compound, case, functional, r_Ru–N (bond cleaved in the reaction) [Å], Mayer bond order (MBO) of the Ru–N bond cleaved during the reaction, r_B–Cl (bond cleaved in the reaction) [Å], Mayer bond order (MBO) of the B–Cl bond cleaved during the reaction, Ru–Cl distance (bond formed in the reaction) [Å], MBO of the Ru–Cl bond that forms in the reaction
intermediate of the gas-phase ligand exchange Ru(Me-amd)2(CO)2 + BCl3 → Ru(Me-amd)Cl(CO)2 + BCl2N(C(CH3)(NCH3))(CH3), "singlet, with both the old and the new bonds; Me-amd: N,N'-dimethylacetamidinate", ωB97X-D3(BJ), 2.15, 0.40, 1.96, 0.79, 2.41, 0.61